At the LDA level, r-SnO2 (rutile phase) (stress-free, space group P42/mnm, the ideal rutile cell's axes a ≤ b, single domain at 0 K and fixed strain) (remark: the same calculation in r2SCAN+rVV10 missed its lab check) shows a large-signal permittivity along b over ±1 MV/cm of 12.9, an electric-field-induced polarisation in the b direction under 1 MV/cm of 1.06 μC/cm² and a volumetric capacitive energy density at 1 MV cm⁻¹ along b of 0.53 J/cm³.